Calculations on P in the symmetric tilt Σ3(111)/[1-10] GB of fcc Cu (substituting for Cu in the grain-boundary plane, one solute per 0.66 nm² of GB area) with DFT (r2SCAN) (remark: this method missed its lab check) yield a segregation energy from substitutional solution in bulk copper (negative when the solute is bound) of -0.03 eV.